First-principles data

Q: What does r2SCAN molecular dynamics give for one impact of a neutral 50 eV Ar atom on trimethylsilylated α-cristobalite SiO2(101) (2.4 OSiMe3/nm², 2.4 OH/nm²) (incident along the normal, on a line that passes 1.79 Å from H 0.4 Å above the top and 1.19 Å from H 0.1 Å below the top, slab at 0 K, depths below the host's highest atom, negative above it) (remark: one trajectory, not a mean)?
A: The total kinetic energy of the slab atoms after 26.5 fs is 2.62 eV, the total kinetic energy of the slab atoms after 30.9 fs is 2.73 eV, the total kinetic energy of the slab atoms after 43.6 fs is 11.03 eV, the total kinetic energy of the slab atoms after 50.5 fs is 25.78 eV, the total kinetic energy of the slab atoms after 138.5 fs is 11.97 eV and the total kinetic energy of the slab atoms after 260.4 fs is 9.64 eV.

Q: What does r2SCAN molecular dynamics give for one impact of a neutral 50 eV Ar atom on amorphous Si3N4 bearing fluorine and NH in a rearranged geometry (normal incidence, impact parameters 0.33 Å to H (1.0 Å deep) and 0.78 Å to N (1.8 Å deep), slab at 0 K, depth measured from the topmost host atom, positive inward) (remark: one trajectory, not a mean; a learned potential made the glass)?
A: The total kinetic energy of the slab atoms after 0.8 fs is 0.00 eV, the total kinetic energy of the slab atoms after 5 fs is 0.00 eV, the total kinetic energy of the slab atoms after 9.2 fs is 0.02 eV, the total kinetic energy of the slab atoms after 13.5 fs is 1.17 eV, the total kinetic energy of the slab atoms after 16.9 fs is 5.72 eV and the total kinetic energy of the slab atoms after 18.4 fs is 7.64 eV.